crystal & system & method & remark & result \\
\hline
gas-phase reaction Al(C2H5)2F → Al(C2H5)F + C2H5 & - & PBE0-D3(BJ) & not checked against measurements & molar reaction enthalpy at 298 K 303.4 kJ/mol; reaction entropy at 298 K and 1 bar 183 J/(mol K) \\
AlH2Cp adsorbed on Al-terminated γ-TiAl(110) & - & detailed balance with unit sticking on rev-vdW-DF2 & this method missed its lab check on binding energies; a bond is so stretched that an adsorbate may be little more than its pieces; some starts fell apart, so it may be short-lived & log10 of the desorption rate constant in s⁻¹ at 200 °C -5.5; log10 of the desorption rate constant in s⁻¹ at 300 °C -1.5; log10 of the desorption rate constant in s⁻¹ at 400 °C 1.3 \\
FeB-type HfSi & - & LAK & not checked against measurements & Sharvin conductance per unit area through the (111) plane 0.240 ×10¹⁵ S/m²; ⟨G/A⟩ in the ballistic limit, averaged over all plane normals 0.234 ×10¹⁵ S/m² \\
adsorbate-free Co(0001) & C atom (in C7H10Pt; bonded to 3 C and Pt) of reacted Pt(MeCp)Me3 (split into C7H10Pt (on Co) and 2 × CH3 (on Co)), coverage 1.19 per nm² & RPBE ΔSCF on r2SCAN+rVV10 geometries & not checked against measurements; other products may be lower & core-level C 1s binding-energy shift (relative to C bonded to 3 C and Pt in gaseous Pt(MeCp)Me3, after adding the adsorbate-free surface's work function) -1.41 eV \\
the gas-phase reaction MnCp(CO)2(NH3) → MnCp(CO)(NH3) + CO & - & a collision-limit estimate on ωB97M(2)//PBE0-D3(BJ) & not checked against measurements; far from the other functionals; a ground state's spin is unsure & upper limit of log10 k∞ (k∞ in s⁻¹) at 200 °C -9.4; upper limit of log10 k∞ (k∞ in s⁻¹) at 300 °C -4.4; upper limit of log10 k∞ (k∞ in s⁻¹) at 400 °C -0.9 \\
freestanding Hf0.5Zr0.5O2 membrane with (100) faces and 6 cation layers, derived from the centrosymmetric Pbcn polymorph & indexed on a 4.9 × 5.7 × 5.2 Å cell, Hf and Zr in alternate planes, at -1.5% biaxial strain, bare & r2SCAN+rVV10 & not checked against measurements; it may have no barrier to the lower form; only metastable & surface energy γ (mean of both faces, relative to the equally strained crystal) 2.32 J/m2; energy above the unstrained bulk P21/c phase 832.6 meV per cation; excess energy over the most stable geometry identified for the same slab 143 meV per cation; magnitude of the vacuum-level offset between the two faces 0.44 eV \\
B(CO) → B + CO (gas phase) & - & r2SCAN-D4//ωB97X-D3(BJ) & not checked against measurements & bond dissociation energy at 0 K 1.92 eV \\
amorphous Al2O3 with 7.2 OH groups/nm² & Si atom (bonded to H and 3 N) of intact adsorbed SiH(NMe2)3, coverage 0.90 per nm² & PBEsol ΔSCF on r2SCAN+rVV10 geometries & its lab check passed, but had no case like this; one small patch, and a learned potential made the glass; the surface is metastable, as it has a lower form & Si 2p3/2 XPS binding energy referred to the vacuum level of the surface before adsorption and calibrated to a single measured peak 106.91 eV \\
the Σ5 (210)[001] symmetric tilt grain boundary in rock-salt ZrN & - & GGA-PBEsol & not checked against measurements & separation work 2.56 J/m2 \\
free pair of neutral technetium and mercury atoms & lowest electronic state found & scalar-relativistic r2SCAN & - & HOMO level at 2.6 Å separation -3.59 eV \\
(30-35) twin in TaN (WC prototype) & - & r²SCAN & not checked against measurements; a lower structure may exist & separation work 4.46 J/m2 \\
a-In-Ga-O (cation ratio In:Ga = 1:1) & O atom (bonded to 2 In and 2 Ga; 3.90 Å from the defect) at an O vacancy holding one H (charge +1; as H on metal; the missing O was bonded to 3 In; nearest metals In at 2.0 Å, In at 2.2 Å, In at 2.5 Å, Ga at 3.4 Å and In at 3.4 Å) & LAK on r2SCAN geometries & such values missed their lab check; a learned potential made the glass & ¹⁷O NMR quadrupolar coupling parameter C_Q -2.85 MHz \\